First-principles data

crystal	system	functional	remark	result
non-crystalline In–Ga–Zn oxide with [In]:[Ga]:[Zn] = 1:1:4	Zn atom (neighbours O at 1.92, 1.96, 1.97 and 2.08 Å; nearest metal In at 2.89 Å; 2.33 Å from the defect) at interstitial H (charge +1; as a hydroxyl; nearest metals Zn at 2.3 Å, Zn at 2.4 Å, Zn at 2.5 Å, Zn at 2.6 Å and In at 2.7 Å)	HSE06 on r²SCAN geometries	such values missed their lab check; a learned potential made the glass; the sign means little, as η is near 1	electric quadrupole interaction constant C_Q(⁶⁷Zn) -18.8 MHz; asymmetry parameter η of the electric field gradient tensor 0.89
melt-quenched amorphous InGaZnO$_{4}$ (quench rate 270 K/ps)	Zn atom (bonded to 5 O; to 4 O without the defect; 3.70 Å from the defect) at an O vacancy (charge +2; the missing O was bonded to 1 In, 1 Ga and 2 Zn; nearest metals Zn at 1.6 Å, In at 2.3 Å, Zn at 2.3 Å, Ga at 2.7 Å and In at 3.4 Å)	LAK on r²SCAN geometries	such values missed their lab check; a learned potential made the glass	electric quadrupole interaction constant C_Q(⁶⁷Zn) -34.1 MHz
amorphous In-Ga-Zn oxide (In:Ga:Zn = 1:1:2)	Zn atom (bonded to 4 O; 2.65 Å from the defect) at interstitial H (charge -1; as H on metal; nearest metals Zn at 1.7 Å, Zn at 1.7 Å, Zn at 2.7 Å, In at 2.9 Å and Zn at 3.0 Å)	LAK on r²SCAN geometries	such values missed their lab check; a learned potential made the glass; usually not the lowest form at this charge	electric quadrupole interaction constant C_Q(⁶⁷Zn) 24.9 MHz
amorphous In-Ga-Zn oxide (In:Ga:Zn = 1:3:2)	Zn atom (bonded to 4 O and 1 H; to 5 O without the defect; 1.85 Å from the defect) at an O vacancy holding one H (charge -1; as H on metal; the missing O was bonded to 3 Ga and 1 Zn; nearest metals Ga at 2.0 Å, Ga at 2.2 Å, Ga at 2.4 Å, Zn at 2.4 Å and Ga at 3.0 Å)	r²SCAN	such values missed their lab check; a learned potential made the glass; it may ionize in a larger cell; metals trap two of the electrons, and in HSE06 such forms are almost never as stable as charge +1; includes a lasting rearrangement of the glass	electric quadrupole interaction constant C_Q(⁶⁷Zn) 23.2 MHz; asymmetry parameter η of the electric field gradient tensor 0.47
a-GaZnO (Ga:Zn = 1:2)	Zn atom (bonded to 4 O; 3.15 Å from the defect) at an O vacancy (charge 0; the missing O was bonded to 1 Ga and 3 Zn; nearest metals Zn at 1.5 Å, Ga at 1.7 Å, Zn at 2.0 Å, Zn at 3.1 Å and Zn at 3.2 Å)	LAK on r²SCAN geometries	such values missed their lab check; a learned potential made the glass	electric quadrupole interaction constant C_Q(⁶⁷Zn) -25.0 MHz
non-crystalline In–Ga–Zn oxide with [In]:[Ga]:[Zn] = 3:1:2	Zn atom (bonded to 4 O at 1.93 to 2.12 Å), sample 5, generated by quenching, no defect introduced	r²SCAN	such values missed their lab check; a learned potential made the glass	electric quadrupole interaction constant C_Q(⁶⁷Zn) -21.8 MHz; asymmetry parameter η of the electric field gradient tensor 0.80
non-crystalline In–Ga–Zn oxide with [In]:[Ga]:[Zn] = 5:1:6	Zn atom (bonded to 4 O; 3.48 Å from the defect) at an O vacancy holding one H (charge +1; as H on metal; the missing O was bonded to 1 In, 1 Ga and 2 Zn; nearest metals Ga at 1.8 Å, Zn at 2.0 Å, In at 2.1 Å, Zn at 2.7 Å and Zn at 3.0 Å)	r²SCAN	such values missed their lab check; a learned potential made the glass	electric quadrupole interaction constant C_Q(⁶⁷Zn) 21.2 MHz; asymmetry parameter η of the electric field gradient tensor 0.85
a-InZnO (In:Zn = 1:5)	Zn atom (bonded to 4 O; 3.65 Å from the defect) at an O vacancy holding two H (charge 0; as two H on metals; the missing O was bonded to 3 In; nearest metals In at 2.0 Å, In at 2.3 Å, In at 2.8 Å, Zn at 3.5 Å and Zn at 3.6 Å)	HSE06 on r²SCAN geometries	such values missed their lab check; a learned potential made the glass	electric quadrupole interaction constant C_Q(⁶⁷Zn) 25.5 MHz
a-GaZnO (Ga:Zn = 1:5)	Zn atom (bonded to 4 O at 1.93 to 1.97 Å), sample 2, generated by quenching, no defect introduced	r²SCAN with semicore states	such values missed their lab check; a learned potential made the glass	electric quadrupole interaction constant C_Q(⁶⁷Zn) -6.9 MHz
amorphous In-Ga-Zn oxide (In:Ga:Zn = 1:3:6)	Zn atom (bonded to 4 O; to 5 O without the defect; 2.91 Å from the defect) at an O vacancy (charge 0; the missing O was bonded to 1 Ga and 3 Zn; nearest metals Zn at 1.4 Å, Zn at 1.6 Å, Zn at 2.0 Å, Ga at 2.5 Å and Zn at 2.9 Å)	HSE06 on r²SCAN geometries	such values missed their lab check; a learned potential made the glass	electric quadrupole interaction constant C_Q(⁶⁷Zn) 42.8 MHz
amorphous In-Ga-Zn oxide (In:Ga:Zn = 4:2:3)	Zn atom (bonded to 5 O; 3.08 Å from the defect) at an O vacancy holding one H (charge -1; as H on metal; the missing O was bonded to 2 In and 1 Zn; nearest metals In at 1.7 Å, In at 2.1 Å, Zn at 2.1 Å, In at 3.4 Å and In at 3.5 Å)	HSE06 on r²SCAN geometries	such values missed their lab check; a learned potential made the glass; metals trap two of the electrons, and in HSE06 such forms are almost never as stable as charge +1	electric quadrupole interaction constant C_Q(⁶⁷Zn) -13.1 MHz
non-crystalline In–Ga–Zn oxide with [In]:[Ga]:[Zn] = 2:1:2	Zn atom (bonded to 4 O; 3.17 Å from the defect) at an O vacancy (charge +2; the missing O was bonded to 2 In, 1 Ga and 1 Zn; nearest metals Zn at 2.0 Å, Ga at 2.4 Å, In at 2.4 Å, In at 2.4 Å and Zn at 3.2 Å)	LAK on r²SCAN geometries	such values missed their lab check; a learned potential made the glass; includes a lasting rearrangement of the glass	electric quadrupole interaction constant C_Q(⁶⁷Zn) 28.8 MHz